DFT results

Q: What does optPBE-vdW give for Ni$_{2}$BiCuIn$_{8}$ (space group #89)?
A: The DOS near E$_{F}$ (about ±0.4 eV) is 0.511 states/eV per atom.

Q: What does DFT-r2SCAN give for In$_{7}$NAs$_{3}$Sb$_{3}$ (space group #160)?
A: The DOS near E$_{F}$ (about ±0.4 eV) is 0.097 states/eV per atom.

Q: What does TASK give for WO$_{2}$ (space group #60)?
A: The DOS near E$_{F}$ (about ±0.4 eV) is 0.187 states/eV per atom.

Q: What does DFT-PBEsol give for Hf3Co4Ge4 (space group Immm)?
A: The DOS near E$_{F}$ (about ±0.4 eV) is 0.685 states/eV per atom, the polycrystalline shear modulus in the Voigt-Reuss-Hill approximation is 96.37 GPa, the isotropic Young's modulus in the Voigt–Reuss–Hill (VRH) scheme is 246.7 GPa, the polycrystalline Poisson's ratio ν (Hill average) is 0.280, the polycrystalline longitudinal sound velocity is 5.303 km s⁻¹ and the polycrystalline transverse sound velocity is 2.931 km s⁻¹.

Task: estimate the BEEF-vdW result for NbSe$_{2}$ (space group #186) (uniaxially strained by +0.5% along [11$\bar{2}$0]).
Answer: DOS near E$_{F}$ (about ±0.4 eV) 0.748 states/eV per atom

Q: What does DFT-PBEsol give for Sc$_{3}$SnO$_{2}$ (space group #194)?
A: The DOS near E$_{F}$ (about ±0.4 eV) is 0.488 states/eV per atom.

Task: estimate the r2SCAN+SOC result for Pd3PtCu4 (space group Im-3m).
Answer: DOS near E$_{F}$ (about ±0.4 eV) 0.991 states/eV per atom

Task: estimate the DFT-PBEsol result for Ru$_{2}$Si$_{3}$Ge (space group #224).
Answer: DOS near E$_{F}$ (about ±0.4 eV) 0.653 states/eV per atom

Task: estimate the r2SCAN+SOC result for MoTaS4 (space group Pmmn).
Answer: DOS near E$_{F}$ (about ±0.4 eV) 0.423 states/eV per atom

Task: estimate the DFT-r2SCAN result for Co$_{8}$InGeAl$_{6}$ (space group #69).
Answer: DOS near E$_{F}$ (about ±0.4 eV) 0.435 states/eV per atom, spin polarisation of the electronic states near the Fermi level 36.99 % and maximum local spin moment 0.634 μB

Task: estimate the r2SCAN+rVV10 result for HfMo$_{2}$SnS$_{8}$ (space group #10) (external pressure of 4 GPa).
Answer: DOS near E$_{F}$ (about ±0.4 eV) 0.282 states/eV per atom

Q: What does DFT-r2SCAN give for ZrTeSe (space group P1) (P1 order with 58% unlike pairs)?
A: The DOS near E$_{F}$ (about ±0.4 eV) is 0.237 states/eV per atom.